DFT results

| crystal | case | theory | remark | result |
|---|---|---|---|---|
| Ge dangling bond back-bonded to three Ge atoms near the GeO2/Ge(111) interface | at a depth of 0.8 Å in the Ge from interface 2 | hybrid DFT (HSE06) | one site in one model; this method missed its lab check | isotropic Ge-73 hyperfine coupling of the atom with the most spin (charge state 0) -188.8 MHz |
| near-interfacial V_Ge center in a SiO2-on-Ge(001) stack | 0.8 Å into the Ge from interface 1, at a site bonded to 2 Ge + 2 O | hybrid DFT (HSE06) | one site in one model; the defect moves or rebonds away from this site; this method missed its lab check | isotropic Ge-73 hyperfine coupling of the atom with the most spin (charge state -3) -251.5 MHz |